Compound	Case	Theory	Remark	Result
clean Ru(0001)	reaction [CHO2]* + Hf(NMe2)4 → NMe2* + [CHO2]Hf(NMe2)3* (Hf(NMe2)4 = tetrakis(dimethylamido)hafnium) at a full inhibitor layer of HCOOH (bound by HCOOH → CHO2* + ½ H2; 7.6 per nm²), less one molecule per cell,, surface cell area 1.57 nm², p = 10 Pa	transition-state theory on rev-vdW-DF2//r2SCAN+rVV10	not checked against measurements; from a constrained structure, not a true saddle; the product can fall back, so it assumes a further step that takes 1 s; with estimated vibrations	log10 of the net rate per site in s⁻¹, ignoring competing reactions (150 °C) -16.2; log10 of the net rate per site in s⁻¹, ignoring competing reactions (250 °C) -14.4; log10 of the net rate per site in s⁻¹, ignoring competing reactions (350 °C) -13.9
amorphous SiO2 with 4.1 OH per nm²	reaction O-H* + HfCp(NMe2)3 → O-Hf(C5H5)(NMe2)2* + HNMe2 (HfCp(NMe2)3 = (cyclopentadienyl)tris(dimethylamido)hafnium) at a full inhibitor layer of (dimethylamino)trimethylsilane (bound by SiMe3(NMe2) + H* → SiC3H9* + C2H7N; 2.8 per nm²), 1.45 nm² cell, gas at 10 Pa	transition-state theory on optB88-vdW//r2SCAN+rVV10	not checked against measurements; a spectator ligand has slipped on or left its metal; from a constrained structure, not a true saddle; one patch of a glass that a learned potential made; the slab has a lower form; with estimated vibrations	log10 of the net rate per site in s⁻¹, ignoring competing reactions (150 °C) -23.1; log10 of the net rate per site in s⁻¹, ignoring competing reactions (250 °C) -19.7; log10 of the net rate per site in s⁻¹, ignoring competing reactions (350 °C) -17.3
amorphous Si3N4 with 4.3 NH2 and 4.3 NH per nm²	reaction N-H* + Ru(PhEt)(Et-chd) → N-Ru(PhEt)(Et-chd·H)* (Ru(PhEt)(Et-chd) = (1-ethyl-1,4-cyclohexadiene)(ethylbenzene)ruthenium), 1.16 nm² cell, gas at 10 Pa	transition-state theory on ωB97M-V//r2SCAN+rVV10	r2SCAN+rVV10 missed its lab check on sticking probabilities; a lower path may exist; crowded by its periodic images; its edge-sharing tetrahedra may be unusually reactive; one patch of a glass that a learned potential made; the path runs on past a lower product; the product can fall back, so it assumes a further step that takes 1 s; the slab has a lower form; with estimated vibrations	log10 of the net rate per site in s⁻¹, ignoring competing reactions (150 °C) -25.2; log10 of the net rate per site in s⁻¹, ignoring competing reactions (250 °C) -23.4; log10 of the net rate per site in s⁻¹, ignoring competing reactions (350 °C) -22.2; log10 of the net rate per site in s⁻¹, ignoring competing reactions (450 °C) -21.3
amorphous Al₂O₃ film surface with an areal OH density of 7.2/nm²	reaction O-H* + MoO2Cl2 → O-MoO2Cl* + HCl at a full inhibitor layer of 1,2-ethanedithiol (bound by ethanedithiol + OH* → C2H5S2* + H2O; 2.7 per nm²), surface cell area 1.11 nm², p = 10 Pa	transition-state theory on HSE06-D3(BJ)//r2SCAN+rVV10	not checked against measurements; one patch of a glass that a learned potential made; the slab has a lower form; with estimated vibrations	log10 of the net rate per site in s⁻¹, ignoring competing reactions (250 °C) -7.9; log10 of the net rate per site in s⁻¹, ignoring competing reactions (400 °C) -6.5; log10 of the net rate per site in s⁻¹, ignoring competing reactions (550 °C) -5.5